{"compound": "wurtzite ZnO", "space_group": "P63mc", "system": "Ag on Zn's site next to interstitial Li, charge +1, Cs symmetry, local vibrational mode: the 4th highest of 5, mostly of atoms other than the defect's Li, in a phonon gap", "method": "r²SCAN", "KE(O)/KE(mode) for O at 1.84 Å from defect Li (higher ratio of 2 such atoms)": 0.31, "proportion of the vibrational mode's kinetic energy carried by an O neighbour 1.84 Å away from the Li of the defect (lesser share of 2 such neighbours)": 0.30, "proportion of the vibrational mode's kinetic energy localised on the lithium of the defect": 0.09, "squared amplitude of the normalised mass-weighted eigenvector on a Zn atom 2.46 Å from the defect Li, larger of 2 such values": 0.03, "fraction of the mode's kinetic energy on a Zn atom 2.44 Å from the defect's Li atom": 0.03, "squared amplitude of the normalised mass-weighted eigenvector on a Zn atom 2.46 Å from the defect Li, smaller of 2 such values": 0.03}
{"compound": "wurtzite GaN", "space_group": "P63mc", "system": "B on Ga's site next to Mg on Ga's site, charge 0, C1 symmetry, local vibrational mode: the 3rd highest of 9, mostly of atoms other than the defect's B", "method": "r²SCAN", "mode kinetic energy fraction on N at 1.55 Å from the defect's B": 0.35, "mode kinetic energy fraction on N at 1.53 Å from the defect's B": 0.27, "mode kinetic energy fraction on N at 1.49 Å from the defect's B": 0.22, "proportion of the vibrational mode's kinetic energy localised on the boron of the defect": 0.08}
{"compound": "quartz-type GeO2", "system": "N_O–P_Ge pair, charge 0, C1 symmetry, local vibrational mode: the 7th highest of 7, in a phonon gap", "method": "r²SCAN", "highest single-atom kinetic energy fraction of the mode among 3 O neighbors at 1.58 Å from the defect P atom": 0.24, "fractional contribution to the mode's kinetic energy from the 2nd largest contributor of 3 oxygen atoms 1.58 Å from the defect's phosphorus": 0.22, "proportion of the vibrational mode's kinetic energy localised on the phosphorus of the defect": 0.17, "fraction of the mode's kinetic energy on a nearby Ge atom": 0.09, "proportion of the vibrational mode's kinetic energy localised on the nitrogen of the defect": 0.06, "fractional contribution to the mode's kinetic energy from the 3rd largest contributor of 3 oxygen atoms 1.58 Å from the defect's phosphorus": 0.05}
{"compound": "zinc blende InP", "space_group": "#216", "system": "Be_In–P_In pair, charge +1, Cs symmetry, local vibrational mode: the 10th highest of 14 found about its light atoms, in a phonon gap", "method": "r²SCAN", "remark": "further local modes may be missing; the cell may be too small", "squared amplitude of the normalised mass-weighted eigenvector on a P atom 2.22 Å from the defect Be, larger of 2 such values": 0.30, "squared amplitude of the normalised mass-weighted eigenvector on a P atom 2.22 Å from the defect Be, smaller of 2 such values": 0.28, "proportion of the vibrational mode's kinetic energy localised on the beryllium of the defect": 0.12, "fraction of the mode's kinetic energy on a P atom 2.29 Å from the defect's Be atom": 0.02}
{"compound": "A-type La2O3", "system": "N_O defect, charge +4, at a 4-fold site of O, C1 but nearly Cs symmetry, local vibrational mode: the 3rd highest of 3, mostly of atoms other than the defect's N", "method": "r²SCAN", "mode kinetic energy fraction on O at 1.37 Å from the defect's N": 0.45, "mode kinetic energy fraction on O at 1.36 Å from the defect's N": 0.44, "proportion of the vibrational mode's kinetic energy localised on the nitrogen of the defect": 0.09}